gaseous MoO(NMe2), name: (dimethylamido)oxomolybdenum by ωB97M-V//ωB97X-D3(BJ) (remark: the doublet is spin-contaminated, so the true gap may differ much) => Eel(doublet) − Eel(quartet) 0.50 eV
hydrogen interstitial (H_i) in a-In-Ga-Zn-O with In:Ga:Zn = 3:1:2, mean over samples, Fermi level at the conduction band minimum, against ½H2 by DD-PBE0 (remark: a learned potential made the glass; not checked against measurements) => min. E_f over sites (charge state +1) -0.96 eV, formation energy at the most stable site in charge state -1 (hydride only at charge -1) 0.44 eV
single gas-phase pair of neutral S and W atoms, lowest state found, E(AB) − E(A) − E(B) by scalar-relativistic PBE0 (remark: not checked against measurements; lacks spin-orbit coupling, which matters here) => E_int at R = 0.9 Å 199.5 eV, E_int at R = 1 Å 124.3 eV, E_int at R = 1.1 Å 79.08 eV, E_int at R = 1.2 Å 50.17 eV, E_int at R = 1.3 Å 30.23 eV, E_int at R = 1.4 Å 17.09 eV
the aqueous cleavage of the Si-N bond of Si(NH2)2F-NHSiH3 (a cluster model of silicon nitride) by H3PO4 with H3O⁺, 3 further explicit waters, etchant at 1 mol/L, its parts already together, associative path by LC-ωPBE-D3(BJ)/SMD//B3LYP-D4 (remark: this method missed its lab check; probably overstates the barrier, as another protonated group would leave first; ωB97M-V's Si-N barriers are far below those from measured etch rates) => Gibbs free energy barrier at 25 °C (largest rise from the reactants or any preceding minimum) 50.5 kJ/mol, log10 of the per-bond transition state theory rate in s⁻¹ at 25 °C with 1 M preformed etchant complex 3.9
amorphous InGaZnO4, O atom (bonded to 2 Ga and 1 Zn; 2.51 Å from the defect) at an O vacancy holding two H (charge 0; as two H on metals; the missing O was bonded to 3 In and 1 Ga; nearest metals Ga at 1.7 Å, In at 2.1 Å, In at 2.3 Å, In at 2.6 Å and Zn at 3.4 Å) by LAK on r²SCAN geometries (remark: such values missed their lab check; a learned potential made the glass) => nuclear quadrupole coupling constant C_Q of ¹⁷O 5.08 MHz
amorphous Ga2O3, O atom (bonded to 3 Ga; 2.91 Å from the defect) at an O vacancy (charge 0; the missing O was bonded to 3 Ga; nearest metals Ga at 1.5 Å, Ga at 1.6 Å, Ga at 2.2 Å, Ga at 3.4 Å and Ga at 3.5 Å) by HSE06 on r²SCAN geometries (remark: such values missed their lab check; a learned potential made the glass) => nuclear quadrupole coupling constant C_Q of ¹⁷O 5.47 MHz
reaction 3 Ir(CH2CHCH2)3(g) + 10 SiH3Cl(g) → Ir3Si5(s) + 9 CH3CHCH2(g) + 5 SiCl2(g) + 21/2 H2(g) by rev-vdW-DF2 (remark: this method missed its lab check, putting depositions too far uphill) => electronic energy change of the reaction, ΔE -6.03 eV, ΔrG at 200 °C, pi = 1 bar for every gas -14.09 eV, ΔrG at 300 °C, pi = 1 bar for every gas -15.75 eV, ΔrG at 400 °C, pi = 1 bar for every gas -17.40 eV
loss of F⁻ from gaseous IF6⁻ to give IF5 by ωB97M-V//ωB97X-D3(BJ) (remark: not checked against measurements) => dissociation energy at 0 K 2.88 eV
Ni2Si (Pnma), (010) single crystal, transport along [100], fully diffuse surface scattering (p = 0) by r²SCAN + a Boltzmann size-effect model (remark: not checked against measurements; its bulk resistivity comes from a calculation that missed its lab check) => ρ_film (5 nm, 295 K) 26.0 μΩ-cm, ρ_film (10 nm, 295 K) 22.1 μΩ-cm, ρ_film (20 nm, 295 K) 19.7 μΩ-cm
gaseous HfCpH3⁺, doublet, rearranged, cation of: (cyclopentadienyl)trihydridohafnium by ωB97X-D3(BJ) => ZPE 2.870 eV
amorphous SiO2 with 4.1 OH per nm², tricarbonyl(trimethylenemethane)ruthenium adsorbed on a full inhibitor layer of acetic acid (bound by AcOH + OH* → C2H3O2* + H2O; 3.4 per nm²), 1.45 nm² cell by rev-vdW-DF2//r²SCAN+rVV10 (remark: not checked against measurements; one patch of a glass that a learned potential made; the slab has a lower form) => ΔE_ads for the molecularly adsorbed state (negative = stable) -0.54 eV
a-TiO2 with a surface OH coverage of 4.1 per nm², reaction O-H* + MoO2(acac)2 → O-MoO2(acac)* + Hacac (MoO2(acac)2 = bis(acetylacetonato)dioxomolybdenum), 1.46 nm² supercell by HSE06-D3(BJ)//r²SCAN+rVV10 (remark: r2SCAN+rVV10 missed its lab check on barriers; a lower path may exist; a lower, reacted state exists; one patch of a glass that a learned potential made; the saddle may be that of another motion) => reaction barrier from the adsorbed state 0.86 eV